rhombohedral AgNS<sub>3</sub> [R3c] by PBE → formation energy 0.40 eV atom⁻¹
tetragonal PbSn [P4/mmm] by PET-OMAD-S (machine-learned potential) → formation energy 0.10 eV atom⁻¹
monoclinic Ag<sub>2</sub>Cu<sub>3</sub>NiSn<sub>2</sub> [Pm] by PET-OMat-S (machine-learned potential) → formation energy 0.04 eV atom⁻¹
orthorhombic ditantalum pentoxide (Ta<sub>2</sub>O<sub>5</sub>) [Pmmn] by SevenNet-0 (machine-learned potential) → formation energy -2.89 eV atom⁻¹; vs experiment: Ta2O5 (phase not stated): formation enthalpy = -2090.9 kJ/mol (298 K)
trigonal ordered GaSe<sub>0.75</sub>S<sub>0.25</sub> [P3m1] by PBE+D3(BJ) → formation energy -0.60 eV atom⁻¹
Mg6AgSb [Amm2] by PBEsol → formation energy -0.10 eV atom⁻¹
Sn2Si3C2Ge3 [R3m] by PBE → formation energy 0.52 eV atom⁻¹
cubic Nb<sub>6</sub>PbSn [Pm-3] by PET-OMAD-S (machine-learned potential) → formation energy -0.07 eV atom⁻¹
orthorhombic MoMnO<sub>4</sub> [Cmmm] by PBEsol → formation energy -1.93 eV atom⁻¹; vs experiment: MoMnO4 (C2/m): formation enthalpy = -284.8 kcal/mol (298 K, solution calorimetry)
tetragonal WSiC<sub>2</sub> [P-4m2] by LAK (remark: doubtful: it includes the strain energy of another functional's geometry) → formation energy 0.50 eV atom⁻¹
trigonal W<sub>3</sub>VS<sub>6</sub>Se<sub>2</sub> [P3m1] by PBE+D3(BJ) → formation energy -0.85 eV atom⁻¹
monoclinic YSc<sub>2</sub>GaN<sub>4</sub> [C2/m] by vdW-DF-cx (remark: doubtful: it includes the strain energy of another functional's geometry) → formation energy -1.75 eV atom⁻¹
rhombohedral GaB<sub>4</sub>N<sub>3</sub>P<sub>2</sub> [R3m] by PET-MAD-S 1.6 (machine-learned potential) → formation energy -0.40 eV atom⁻¹
orthorhombic BaSr<sub>2</sub>Hf<sub>3</sub>O<sub>9</sub> [Cmmm] by WC → formation energy -3.65 eV atom⁻¹
monoclinic TaNb<sub>3</sub>S<sub>7</sub>Te [Cm] by SevenNet-l3i5 (machine-learned potential) (remark: doubtful: it includes the strain energy of another functional's geometry) → formation energy -0.94 eV atom⁻¹
tetragonal TiTaRuAl [P4mm] by PBEsol → formation energy -0.32 eV atom⁻¹
MnP-type iron monoarsenide by PBEsol → formation energy -0.20 eV atom⁻¹; vs experiment: formation enthalpy = -43.51 kJ/mol, or -0.2255 eV/atom (westerveldite, 298.15 K)
rhombohedral Cs<sub>2</sub>Ga<sub>2</sub>Br<sub>3</sub>F<sub>3</sub> [R3m] by LDA → formation energy -2.04 eV atom⁻¹
LiMnF5 [C2/c] by PBE+U → formation energy -2.72 eV atom⁻¹
Cs6CdZnBr10 [I-42m] by PBE+D3 (remark: doubtful: it includes the strain energy of another functional's geometry) → formation energy -1.87 eV atom⁻¹
Zr8C3N5 [Cm] by PBEsol → formation energy -1.59 eV atom⁻¹
tetragonal copper indium oxide (CuInO<sub>2</sub>) [P4mm] by rSCAN (remark: doubtful: it includes the strain energy of another functional's geometry) → formation energy -0.88 eV atom⁻¹
Sn4S5TeSe2 [Cm] by LDA (remark: doubtful: it includes the strain energy of another functional's geometry) → formation energy -0.40 eV atom⁻¹
W3MoSe7Te [Cm] by PBE (remark: doubtful: it includes the strain energy of another functional's geometry) → formation energy -0.51 eV atom⁻¹
rock-salt SiC [Fm-3m] by PBE (remark: doubtful: it includes the strain energy of another functional's geometry) → formation energy 0.47 eV atom⁻¹; vs experiment: SiC (phase not stated): formation enthalpy = -65.3 kJ/mol (298 K, marked uncertain)
orthorhombic PtCo<sub>5</sub>Si<sub>3</sub> [Amm2] by PET-OMat-S (machine-learned potential) → formation energy -0.37 eV atom⁻¹
LiNi6P4 [P-6m2] by r²SCAN → formation energy -0.58 eV atom⁻¹
tetragonal ordered W<sub>0.5</sub>Mo<sub>0.5</sub>O<sub>3</sub> [P4/mmm] by SCAN (remark: doubtful: it includes the strain energy of another functional's geometry) → formation energy -2.12 eV atom⁻¹
tetragonal Ba<sub>2</sub>PbZr<sub>3</sub>O<sub>9</sub> [P4/mmm] by PBE (remark: doubtful) → formation energy -3.01 eV atom⁻¹
CrMoO6 [P4/mmm] by LDA → formation energy -1.92 eV atom⁻¹
hexagonal InGaSSe [P-6m2] by r2SCAN+rVV10 (remark: doubtful: it includes the strain energy of another functional's geometry) → formation energy -0.67 eV atom⁻¹
rhombohedral NaScSTe [R3m], ordered R3m structure with 50% unlike-atom pairs by PET-OMAD-S (machine-learned potential) → formation energy -1.44 eV atom⁻¹